First-principles data

HSE06 ΔSCF on r2SCAN geometries run on amorphous multicomponent oxide with In, Ga and Zn cations in a mole ratio of 1:3:6, Ga atom (neighbours O at 1.85, 1.92 and 1.92 Å; H at 1.56 Å; nearest metal Zn at 2.82 Å; 1.56 Å from the defect) at an O vacancy holding one H (charge -1; as H on metal; the missing O was bonded to 1 Ga and 3 Zn; nearest metals Ga at 1.7 Å, Zn at 2.0 Å, Zn at 2.7 Å, Zn at 3.1 Å and Zn at 3.2 Å) (remark: not checked against measurements; a learned potential made the glass; it may ionize in a larger cell; metals trap two of the electrons, and in HSE06 such forms are almost never as stable as charge +1; without the cell's charged background, about 0.2 eV higher per unit of positive charge) finished: gallium 2p core-level binding energy minus its mean value in the film without defects = 0.28 eV
r2SCAN+rVV10 run on amorphous InGaZnO4 with 6.9 OH per nm², C atom (bonded to 3 H and N; one of 6 alike) of intact adsorbed SiH(NMe2)3, coverage 0.86 per nm² (remark: one small patch, and a learned potential made the glass; the surface is metastable, as it has a lower form; at best metastable, as a reacted form is lower) finished: minimum bond distance r_min(C–H) = 1.09 Å, C-H bond length (max) = 1.10 Å, d_C-N = 1.47 Å, z − z(top heavy atom of the adsorbate-free surface) = 1.6 Å
rev-vdW-DF2 run on amorphous SiO2 with 4.1 OH per nm², band of the Si-O stretch of O bonded to Hf and Si (mixed with the symmetric Hf-O stretch of O bonded to Hf and Si; the higher in wavenumber of 2 such; one mode per cell) at the reacting site after the step O-H* + O-HfCl3* → (O)2HfCl2* + HCl (earlier: HfCl4 binds at O-H and loses Cl as HCl), 1.5 nm² cell (remark: not checked against measurements; one small patch, and a learned potential made the glass; the product may have lower forms) finished: per-cell infrared absorption intensity for light polarized normal to the surface = 260 km/mol
LAK on r2SCAN geometries run on a-In-Ga-O (cation ratio In:Ga = 3:1), O atom (bonded to 3 In and 1 Ga at 1.98 to 2.29 Å), defect-free, melt-quenched sample 3 (remark: such values missed their lab check; a learned potential made the glass) finished: ¹⁷O quadrupolar coupling constant C_Q = -1.97 MHz
TASK run on an O vacancy with added H near the interface of amorphous Al2O3 on amorphous InGaZnO4, 2.0 Å into the amorphous Al2O3 from interface 2 (remark: one site in one model; one charge is only metastable; the passivant doesn't stay bonded at the defect; a nearby site is lower; a lower state of another sort isn't counted; includes a wider rearrangement of the stack; the same calculation in HSE06 missed its lab check) finished: (+3/+2) charge transition level above the VBM of amorphous InGaZnO₄ = 3.63 eV
B3LYP-D4/C-PCM run on aqueous cleavage of the Si-O bond of Si((CH2)3NH2)(OH)2-OSiH3 (a cluster model of a low-k film or a silane's monolayer) by HF with H3O⁺, explicit solvation by 3 extra waters, 1 molar etchant in preassociated form, associative channel (remark: this method missed its lab check) finished: ΔG(lower → upper point) at T = 25 °C using the barrier-determining pair from ωB97M-V = 52.2 kJ mol⁻¹
rev-vdW-DF2 run on iPr-dad adsorbed on Si-terminated NiSi2(111), iPr-dad: 1,4-diisopropyl-1,4-diazabutadiene finished: adsorption-induced change in zero-point energy = 0.05 eV, net Bader charge of the adsorbate = -1.41 e, adsorbate-induced work function change, one adsorbate per 1.54 nm² = -0.55 eV, maximum harmonic vibrational wavenumber of the adsorbate = 3026 cm⁻¹
optB88-vdW//r2SCAN+rVV10 run on amorphous Si3N4 with 4.3 NH2 and 4.3 NH per nm², inhibitor layer of butyltrihydroxysilane (bound by Si(nBu)(OH)3 + NH2* → SiC4H11O3* + NH3), 1.16 nm² cell (remark: r2SCAN+rVV10 missed its lab check on layers' densities and losses; one patch of a glass that a learned potential made; the slab has a lower form) finished: mean reaction energy of the molecules added between 0 and 0.9 per nm² = -1.74 eV, mean reaction energy of the molecules added between 0.9 and 1.7 per nm² = -1.78 eV, mean reaction energy of the molecules added between 1.7 and 2.6 per nm² = -1.61 eV, mean reaction energy of the molecules added between 2.6 and 3.4 per nm² = -1.49 eV, mean reaction energy of the molecules added between 3.4 and 4.3 per nm² = -1.02 eV
r2SCAN+rVV10 run on CF₃COOH adsorption complex on clean Co(0001), not dissociated, surface concentration 1.19E14 cm-2 finished: deformation energy of the substrate = 0.17 eV, deformation energy of the adsorbate = 2.79 eV, E_int between the deformed adsorbate and surface = -3.96 eV, E_ads,nl (nonlocal dispersion part of the adsorption energy) = -0.46 eV
r2SCAN+rVV10 run on Ir(111), with a quarter layer of O in fcc hollows (2×2), surface Ir atom (bonded to 9 Ir, and to Cl of the adsorbate; 1.2 Å below the adsorbate-free surface's top heavy atom; one of 2 alike) beside intact adsorbed SiHCl3, coverage 0.98 per nm² (remark: partly dissociated, with a bond stretched by over 18%; at best metastable, as a reacted form is lower) finished: smallest bond length d(Ir–Ir) = 2.69 Å, largest bond length d(Ir–Ir) = 2.75 Å, distance from surface Ir to the bonded Cl atom of the adsorbate = 2.40 Å
ωB97M-V//r2SCAN+rVV10 run on hydroxylated (0001) surface of α-Al₂O₃ with a bridging OH density of 15.3 nm⁻², reaction O-H* + O-SiH2I* → (O)2SiH2* + HI (later ligand exchange; following O-H* + SiH2I2 → O-SiH2I* + HI; the grafted Si is bonded to one O of the surface), 1.37 nm² supercell (remark: r2SCAN+rVV10 missed its lab check on barriers; a lower path may exist; the products lie above the transition state; the saddle covers only part of the step) finished: activation energy barrier (Ea) = 0.69 eV
ωB97M-V//ωB97X-D3(BJ) run on the gas-phase dissociation SiH3Cl → SiH3 + Cl (remark: not checked against measurements) finished: energy required to break the bond at T = 0 K = 4.70 eV
DD-PBE0 on HSE06 geometries run on HfSiO4 in I41/amd, vacancy of Si, charge +1, spin 3/2, about Cs symmetry, nucleus: O with 1 Si at 1.63 Å and 2 Hf at 2.15 to 2.31 Å, 2.19 Å from the atom with the most spin (remark: this charge is never the stable one; a lower, rearranged state exists; the state is in doubt; the ground state is unsure; the sign means little, as η is near 1) finished: nuclear quadrupole coupling constant of ¹⁷O = -3.83 MHz
r2SCAN on r2SCAN+rVV10 geometries run on (2×1)-reconstructed Si(100) surface with each dimer atom capped by one H, C atom (in C9H24HfN3; bonded to 2 H, N and C; one of 3 alike) of the adsorbed product of the step Si-H* + Hf(NEtMe)4 → Si-Hf(NEtMe)3* + HNEtMe, adsorbed at an areal density of 0.85/nm² (remark: the product may have lower forms) finished: ground-state partial charge on C from Bader analysis = 0.47 e, C Bader charge (core-hole state, incl. hole charge) = -0.72 e, extra electrons in the adsorbate's Bader volumes with the core hole relative to the ground state (overestimate of charge transfer) = 0.16, range of initial-state C 1s core-level shifts among like atoms (max − min) = 0.14 eV
ωB97M-V//PBE0-D3(BJ) run on the gas-phase reaction cyclo[CH2CH2CH2CHCH] → cyclo[CH2CHCH2CHCH] + H (remark: not checked against measurements) finished: heat of reaction, ΔH, at 298 K = 401.5 kJ mol⁻¹
DFT-HSE06 run on hafnium zirconium oxide (HfZrO₄) in Pc, W_Hf center, total magnetic moment 2 μB for q = -2 and 1 μB for q = -3 (remark: one charge is never the lowest (negative U); from an extrapolated curve; such values missed their lab check) finished: E_rel (q = -3, from the q = -2 geometry) = 1.37 eV, Huang–Rhys factor in charge state -3, starting from the geometry of charge state -2 = 67
r2SCAN+rVV10 run on clean Si(001)-(2×1) with the top three layers replaced by Ge, reaction Si2H6(g) → Si2H5* + H* (dissociative adsorption) at the two atoms of one dimer (bare Ge and bare Ge), 2.36 nm² supercell finished: ZPE correction to the activation barrier, relative to the adsorbed state = -0.04 eV, ΔE_ZPE of the TS with respect to the separated reactants = -0.03 eV, zero-point vibrational contribution to ΔE_ads in the pre-reaction state = 0.01 eV, ΔZPE of reaction (separated reactants → product) = 0.01 eV
PW6B95-D3(BJ)//ωB97X-D3(BJ) run on the gas-phase ligand exchange MoO2I2 + SiH2Cl2 → MoH(O)2I + SiHCl2I (remark: not checked against measurements) finished: reaction enthalpy ΔHr (298 K) = 61.9 kJ mol⁻¹
harmonic transition-state theory on optB88-vdW//rev-vdW-DF2 run on the reaction hfac* + CH3CH2OH* → Hhfac* + CH3CH2O* on Rh(111), Hhfac: hexafluoroacetylacetone (enol), hfac: hexafluoroacetylacetonate (remark: the same calculation in rev-vdW-DF2 missed its lab check on barriers) finished: lg(k_rev/s⁻¹) at 300 °C, site-normalised, unit coverages = 10.7
DFT-r2SCAN run on palladium boride (Pd₂B) in Pnnm (remark: not checked against measurements) finished: squared Drude plasma frequency (ħω_p)² along a = 35.6 eV², bb component of the squared intraband plasma frequency, (ħω_p,bb)² = 49.5 eV², ħ²ω_p² (Drude, E ∥ c) = 17.0 eV²
ωB97M-V//PBE0-D3(BJ) run on gas-phase reaction Ti(NEt2)4 + H2 → TiH(NEt2)3 + HNEt2 (remark: not checked against measurements) finished: one-step activation enthalpy at 298 K relative to the separated reactants = 117.3 kJ mol⁻¹, apparent Gibbs free energy barrier of the single step at 298 K and 1 bar, relative to infinitely separated reactants = 158 kJ mol⁻¹, apparent Gibbs free energy barrier of the single step at 500 K and 1 bar, relative to infinitely separated reactants = 186 kJ mol⁻¹, apparent Gibbs free energy barrier of the single step at 700 K and 1 bar, relative to infinitely separated reactants = 215 kJ mol⁻¹
ωB97M-V//ωB97X-D3(BJ) run on gas-phase dissociation P(OMe)⁻ → P⁻ + OCH3 (remark: not checked against measurements) finished: D(0 K) = 3.23 eV
HSE06 (partly with r2SCAN force constants) + T-matrix and Boltzmann transport run on β-Ga₂O₃, Cl_O center, O position with three nearest neighbors, two of them octahedral Ga, defect charge +1, 1E20 defects/cc, scattering by mobile carriers not included (remark: the same calculation in r2SCAN missed its lab check on dopants that give free carriers; the defect's scattering is probably a little low) finished: avg. phonon-defect scattering rate (ΔIFC only, f = 1.5 THz) = 1.1 ns⁻¹, avg. phonon-defect scattering rate (ΔIFC only, f = 2 THz) = 5.4 ns⁻¹, avg. phonon-defect scattering rate (ΔIFC only, f = 3 THz) = 31 ns⁻¹, avg. phonon-defect scattering rate (ΔIFC only, f = 4 THz) = 62 ns⁻¹, avg. phonon-defect scattering rate (ΔIFC only, f = 6 THz) = 66 ns⁻¹
harmonic transition-state theory on r2SCAN+rVV10//rev-vdW-DF2 run on cyclo[C(CHCH₂)CHCHCHCHCH]* + O* → cyclo[C(CHCH)CHCHCHCHCH]* + OH* on Ru(101̄5) (remark: the same calculation in rev-vdW-DF2 missed its lab check on barriers) finished: log₁₀(k1/s⁻¹), forward step, per site with θ = 1 for each adsorbed reactant, T = 200 °C = -3.3, log₁₀(k1/s⁻¹), forward step, per site with θ = 1 for each adsorbed reactant, T = 300 °C = -0.6, log₁₀(k1/s⁻¹), forward step, per site with θ = 1 for each adsorbed reactant, T = 400 °C = 1.4, lg(k_rev/s⁻¹) at 300 °C, site-normalised, unit coverages = 1.2